| Compound | Space group | Method | Result |
|---|---|---|---|
| Sc3NiCu2Al3 intermetallic | #189 | r2SCAN | Ni NQCC (absolute value) 12.8 MHz; highest nuclear quadrupole resonance frequency of nickel 6.41 MHz; principal EFG component Vzz at the Cu site 4.92 ×10²¹ V/m²; η of the EFG at Cu 0.00; Cu NQCC (absolute value) 26.2 MHz; highest nuclear quadrupole resonance frequency of copper 13.1 MHz |
| Na2ZnS2 (sodium zinc sulfide) | #14 | r2SCAN | average Bader charge of Na 0.86 e; average Bader charge of Zn 0.89 e; average Bader charge of S -1.30 e |
| Na2Y2SnS6 (sodium yttrium tin sulfide) | #12 | r2SCAN | mean Bader atomic volume of sodium 9.7 Å³; mean Bader atomic volume of yttrium 14.3 Å³; mean Bader atomic volume of tin 14.8 Å³; mean Bader atomic volume of sulfur 33.4 Å³ |
| HfTaMn intermetallic | #74 | r2SCAN | bulk modulus K 130 GPa |